When CuAlO2 (copper(I) aluminate) (P4mm) is calculated with PBE, the D_calc is 4.652 g cm⁻³, the mean nearest-neighbour distance is 1.944 angstrom, the unit cell dimension a is 3.633 angstrom, the c is 3.314 angstrom and the mean distance between the aluminum site and the 4 closest atoms is 1.818 angstrom. Measurements on CuAlO2 (delafossite, R-3m) find a density of 5.06 g/cm³.